O2Ru [P42/mnm, No. 136], H at a vacancy trap on the Ru sublattice
functional: r2SCAN meta-GGA
remark: not checked against measurements; run without spin, though r2SCAN would give the crystal moments; it has a very soft mode at the vacancy, so its vibrations are rough
log10 of the vacancy concentration per host atom required to trap 50% of the H at 100 °C: -19.0
log10 of the vacancy concentration per host atom required to trap 50% of the H at 400 °C: -11.0
log10 of the vacancy concentration per host atom required to trap 50% of the H at 800 °C: -7.2

VN [P-6m2], H trapped at a vacancy of N
functional: RPBE on rescaled r²SCAN geometries
remark: not checked against measurements
log10 of the vacancy concentration per host atom required to trap 50% of the H at 100 °C: -14.0
log10 of the vacancy concentration per host atom required to trap 50% of the H at 400 °C: -8.0
log10 of the vacancy concentration per host atom required to trap 50% of the H at 800 °C: -5.3

CTi [Fm-3m, No. 225], H at a vacancy trap on the C sublattice
functional: r²SCAN+rVV10 on rescaled r²SCAN geometries
remark: not checked against measurements
log10 of the vacancy concentration per host atom required to trap 50% of the H at 100 °C: -28.1
log10 of the vacancy concentration per host atom required to trap 50% of the H at 400 °C: -15.5
log10 of the vacancy concentration per host atom required to trap 50% of the H at 800 °C: -9.7